gas-phase reaction Pt(MeCp)(CH3)3 → Pt(CH3)2 + cyclo[C(CH3)CHCH(CH3)CHCH] by r2SCAN-D4//PBE0-D3(BJ) (remark: the same calculation in ωB97M-V missed its lab check on main-group barriers) => single-step activation enthalpy at 298 K 193.1 kJ mol⁻¹
gas-phase oxidative-addition pathway from RhCl(PF₃) + CH₄ to RhH(CH₃)Cl(PF₃) by PBE0-D3(BJ)//ωB97X-D3(BJ) (remark: the same calculation in ωB97M-V missed its lab check on activation energies) => 298 K activation enthalpy for the triplet channel measured from the separated-reactant asymptote 90.8 kJ mol⁻¹
gas-phase abstraction Rh(acac)3 + OH → Rh(CH3C(O)CHC(CH2)O)(acac)2 + H2O, acac: acetylacetonate by PBE0-D3(BJ)//ωB97X-D3(BJ) (remark: the same calculation in ωB97M-V missed its lab check on activation energies) => H(TS) − H(separated reactants) at 298 K on the doublet (S = 1/2) surface -23.8 kJ mol⁻¹
gas-phase reaction Ti(N(CH3)2)4 + SiH(NH2)3 → TiH(N(CH3)2)3 + Si(NH2)3(N(CH3)2), second reactant: a molecular model of a hydride on nitride; surface modeled: silicon nitride by PW6B95-D3(BJ)//ωB97X-D3(BJ) (remark: not checked against measurements) => activation enthalpy ΔH‡ at 298 K for the singlet pathway from isolated reactants 46.5 kJ mol⁻¹
gas-phase reaction LaCp3 + NH3 → LaCp2(NH2) + CpH by r2SCAN-D4//PBE0-D3(BJ) (remark: not checked against measurements; the saddle lies below the separated products; the barrier from the reactants' complex may be much higher) => enthalpy of activation at 298 K (one step, relative to separated reactants) 71.0 kJ mol⁻¹
the gas-phase reaction In(vinyl)3 → InH(vinyl)2 + C2H2 by PBE0-D3(BJ) (remark: not checked against measurements) => single-step enthalpy barrier at 298 K 224.7 kJ mol⁻¹, single-step entropy of activation, ΔS‡, at 298 K and 1 bar 18 J/(mol K)
bimolecular gas-phase exchange Zn(CH₃)₂ + Si₂H₆ → ZnH(CH₃) + CH₃SiH₂SiH₃ by ωB97M-V//ωB97X-D3(BJ) (remark: not checked against measurements) => activation enthalpy ΔH‡ at 298 K for the singlet pathway from isolated reactants 141.3 kJ mol⁻¹
gas-phase reaction MoH2Cp2 + cyclo[OSiH2OSiH2OSiH2OSiH2] → MoH(OSiH2OSiH2OSiH2OSiH3)Cp2, second reactant: a molecular model of a siloxane ring of four Si; surface modeled: silica by PBE0-D3(BJ)//ωB97X-D3(BJ) (remark: not checked against measurements; part of the path wasn't followed, so the barrier may be higher) => activation enthalpy ΔH‡ at 298 K for the singlet pathway from isolated reactants 184.6 kJ mol⁻¹
gas-phase oxidative addition Rh(C2H4)Cp + CH4 → RhH(C2H4)(CH3)Cp by PBE0-D3(BJ)//ωB97X-D3(BJ) (remark: the same calculation in ωB97M-V missed its lab check on activation energies) => activation enthalpy ΔH‡ at 298 K for the singlet pathway from isolated reactants -7.0 kJ mol⁻¹
gas-phase reaction GaMe2(NEtMe) → GaMe2(NHMe) + C2H4 by PBE0-D3(BJ) (remark: not checked against measurements) => single-step enthalpy barrier at 298 K 276.2 kJ mol⁻¹, single-step entropy of activation, ΔS‡, at 298 K and 1 bar 2 J/(mol K)
the gas-phase oxidative addition IrCl(CO)2 + NH3 → IrH(NH2)Cl(CO)2 by ωB97M-V//ωB97X-D3(BJ) (remark: this method missed its lab check on activation energies) => activation enthalpy ΔH‡ at 298 K for the singlet pathway from isolated reactants 11.6 kJ mol⁻¹
the gas-phase reaction MoCl5 + Si(CH3)(OSiH3)3 → Mo(CH3)Cl4 + SiCl(OSiH3)3, second reactant: a molecular model of a methyl; surface modeled: a low-k organosilicate by ωB97M-V//ωB97X-D3(BJ) (remark: not checked against measurements) => H(TS) − H(separated reactants) at 298 K on the doublet (S = 1/2) surface 133.9 kJ mol⁻¹
gas-phase reaction Zn(OMe)2 → ZnH(OMe) + HCHO by CCSD(T)//PBE0-D3(BJ) (remark: not checked against measurements) => single-step enthalpy barrier at 298 K 154.4 kJ mol⁻¹
gas-phase reaction AlCl2(StBu) → AlCl2(SH) + Me2C=CH2 by CCSD(T)//PBE0-D3(BJ) (remark: not checked against measurements) => single-step enthalpy barrier at 298 K 214.5 kJ mol⁻¹
gas-phase reaction SiH2I2 → SiHI + HI by r2SCAN-D4//ωB97M-V (remark: not checked against measurements; the saddle lies below the separated products) => single-step enthalpy barrier at 298 K 220.5 kJ mol⁻¹
gas-phase insertion Pt(CH3)2(cod) + SiF2 → Pt(SiF2CH3)(CH3)(cod), cod: 1,5-cyclooctadiene by r2SCAN-D4//ωB97X-D3(BJ) (remark: the same calculation in ωB97M-V missed its lab check on activation energies) => activation enthalpy ΔH‡ at 298 K for the singlet pathway from isolated reactants -55.8 kJ mol⁻¹
the gas-phase reaction MoEt6 + H2O → MoEt5(OH) + C2H6 by ωB97M(2)//PBE0-D3(BJ) (remark: not checked against measurements; the barrier from the reactants' complex may be much higher) => enthalpy of activation at 298 K (one step, relative to separated reactants) 67.6 kJ mol⁻¹
gas-phase reaction SiH3(NHiPr) → SiH3(NH2) + propene by CCSD(T)//PBE0-D3(BJ) (remark: not checked against measurements) => single-step enthalpy barrier at 298 K 299.2 kJ mol⁻¹
bimolecular gas-phase exchange BBr₃ + Al(CH₃)₃ → BBr₂CH₃ + Al(CH₃)₂Br by r2SCAN-D4//ωB97X-D3(BJ) (remark: not checked against measurements) => activation enthalpy ΔH‡ at 298 K for the singlet pathway from isolated reactants -1.1 kJ mol⁻¹
Nb(CH₃)₃Cl₂ + SiH₄ → Nb(SiH₃)(CH₃)₂Cl₂ + CH₄ (silylation, gas phase) by PW6B95-D3(BJ)//ωB97X-D3(BJ) (remark: not checked against measurements) => activation enthalpy ΔH‡ at 298 K for the singlet pathway from isolated reactants 97.2 kJ mol⁻¹
the gas-phase oxidative addition Rh(C2H4)(acac) + CH3CH2I → Rh(C2H4)(C2H5)(acac)I, acac: acetylacetonate by r2SCAN-D4//ωB97X-D3(BJ) (remark: the same calculation in ωB97M-V missed its lab check on activation energies; backside and radical paths weren't searched) => activation enthalpy ΔH‡ at 298 K for the singlet pathway from isolated reactants -54.5 kJ mol⁻¹
bimolecular gas-phase exchange ZnCl₂ + Si₂H₆ → ZnHCl + SiH₃SiH₂Cl by PW6B95-D3(BJ)//ωB97X-D3(BJ) (remark: not checked against measurements) => activation enthalpy ΔH‡ at 298 K for the singlet pathway from isolated reactants 81.5 kJ mol⁻¹
the gas-phase reaction MoOF4 + cyclo[NHSiH2NHSiH2] → Mo(cyclo[NSiH2NHSiH2])(OH)F4, second reactant: a molecular model of a silazane ring of two Si; surface modeled: silicon nitride by PBE0-D3(BJ)//ωB97X-D3(BJ) (remark: not checked against measurements; a structure keeps a stray imaginary mode) => activation enthalpy ΔH‡ at 298 K for the singlet pathway from isolated reactants 125.2 kJ mol⁻¹
gas-phase reaction Zr(OiPr)4 + HF → ZrF(OiPr)3 + iPrOH by r2SCAN-D4//PBE0-D3(BJ) (remark: not checked against measurements; the saddle lies below the separated products; the reactants first form a complex; the barrier from the reactants' complex may be much higher) => enthalpy of activation at 298 K (one step, relative to separated reactants) -56.9 kJ mol⁻¹